Computed values

antipolar Pbca ZrO₂ (001) slab in vacuum (6 cation layers), Miller indices on a 10.1 × 5.3 × 5.1 Å lattice, bare, 1 Ge dopant(s) on Zr sites per 53 Å², dopants in cation layer 2; r2SCAN on r2SCAN+rVV10 geometries (remark: the same calculation in r2SCAN+rVV10 missed its lab check); segregation energy from the film's middle (negative if favorable) -0.743 eV per Ge